Calculated properties

Q: What does optB88-vdW//rev-vdW-DF2 give for the elementary step cyclo[CH(CH<sub>3</sub>)CH<sub>2</sub>CH<sub>2</sub>CH<sub>2</sub>CH<sub>2</sub>]* → cyclo[C(CH<sub>3</sub>)CH<sub>2</sub>CH<sub>2</sub>CH<sub>2</sub>CH<sub>2</sub>]* + H* on the Rh(111) surface (remark: the same calculation in rev-vdW-DF2 missed its lab check)?
A: The transition-state energy relative to the adsorbed reactant is 0.88 eV and the transition-state energy referenced to the vapour-phase reactant is 0.01 eV.

Task: estimate the DFT (r2SCAN) result for an O atom (bonded to 1 In, 1 Ga and 1 Zn; 2.98 Å from the defect) at an O vacancy holding one H (charge -1; as H on metal; the missing O was bonded to 2 In and 1 Zn; nearest metals Zn at 1.4 Å, Ga at 1.5 Å, In at 2.4 Å, Zn at 2.9 Å and Zn at 3.5 Å) in amorphous InGaZnO4 (cooled at 3 K/ps) (remark: not checked against measurements; a learned potential made the glass; metals trap two of the electrons, and in HSE06 such forms are almost never as stable as charge +1; without the cell's charged background, about 0.2 eV higher per unit of positive charge; with the core hole its sign may differ).
Answer: initial-state O 1s binding energy relative to the average for oxygen in the defect-free film 0.22 eV and change in the atom's initial-state O 1s binding energy on introducing the defect 0.22 eV

Q: What does PBEsol ΔSCF on r2SCAN+rVV10 geometries give for a Nb atom (bonded to 5 O, and to O of the surface) of intact adsorbed Nb(OEt)5 on α-cristobalite SiO<sub>2</sub>(101) slab with single (Q3) silanols at a coverage of 4.9 nm⁻² (θ = 0.61 nm⁻²) (remark: its lab check passed, but had no case like this; its calibration, in a metal, may not carry over; less sure for a transition metal in a compound)?
A: The binding energy E<sub>b</sub> of the niobium 3d5/2 level with respect to the vacuum level of the surface without adsorbates (calibrated to one measured line) is 211.60 eV.

Task: estimate the PBEsol on HSE06 geometries result for interstitial N next to interstitial N in monoclinic HfO2 (P21/c) (charge +1, spin 1/2, about C1 symmetry, nucleus: Hf with 7 O at 2.05 to 2.36 Å and 1 N at 2.31 Å, 3.35 Å from the atom with the most spin) (remark: this charge is never the stable one; the isotropic part lacks core polarization).
Answer: isotropic hyperfine coupling constant of ¹⁷⁷Hf 13.7 MHz and ¹⁷⁷Hf anisotropic hyperfine parameter b (A∥ = a + 2b) 1.08 MHz

Q: What does rev-vdW-DF2 give for CHC(O)O* on Ru(10-11) (remark: this method missed its lab check)?
A: The E<sub>form</sub> (ref. CH<sub>4</sub>(g), H<sub>2</sub>O(g), H<sub>2</sub>(g)) is 2.08 eV.

Task: estimate the ωB97X-D3(BJ) result for the entrance-channel complex of the gas-phase YCl<sub>3</sub> + H → YCl<sub>2</sub> + HCl abstraction (spin-1/2 state).
Answer: entropy relative to the separated reactants at 298 K and 1 bar -82.4 J/(mol K), bond length d_Y–H of the additional bond between the two reacting species 2.22 Å, Mayer bond order for the additional inter-reactant Y-H bond 0.38, total Hirshfeld charge of the reactant 1 fragment -0.02 e and total spin population on the atoms of the first reactant 0.50

Task: estimate the r2SCAN+rVV10//rev-vdW-DF2 result for (CH<sub>3</sub>)<sub>3</sub>CN-covered Mo(111) (supercell area of 1.2 nm²) (remark: not checked against measurements).
Answer: coverage-dependent average formation energy per adsorbate, θ = 0.8 nm⁻², relative to CH<sub>4</sub>, NH<sub>3</sub> and H<sub>2</sub> in the gas phase 1.61 eV, coverage-dependent average formation energy per adsorbate, θ = 1.7 nm⁻², relative to CH<sub>4</sub>, NH<sub>3</sub> and H<sub>2</sub> in the gas phase 1.71 eV, coverage-dependent average formation energy per adsorbate, θ = 2.5 nm⁻², relative to CH<sub>4</sub>, NH<sub>3</sub> and H<sub>2</sub> in the gas phase 1.67 eV, coverage-dependent average formation energy per adsorbate, θ = 3.3 nm⁻², relative to CH<sub>4</sub>, NH<sub>3</sub> and H<sub>2</sub> in the gas phase 1.77 eV and coverage-dependent average formation energy per adsorbate, θ = 4.2 nm⁻², relative to CH<sub>4</sub>, NH<sub>3</sub> and H<sub>2</sub> in the gas phase 2.16 eV

Q: What does rev-vdW-DF2 give for WCl_ads + H_ads -> W_ads + HCl_ads on t-WSi<sub>2</sub>(112) (Si-terminated) (remark: this method puts whole depositions too far uphill)?
A: The surface reaction energy ΔE, each adsorbate in its own cell is 2.80 eV.

Task: estimate the hybrid DFT (HSE06) result for the complex formed by C in an interstitial position and N in an interstitial position in diamond cubic silicon (net charge 0, electron spin 1/2, roughly Cs local symmetry).
Answer: spin population summed over all C atoms 0.57 electrons, spin population summed over all N atoms 0.00 electrons and spin population summed over all Si atoms 0.44 electrons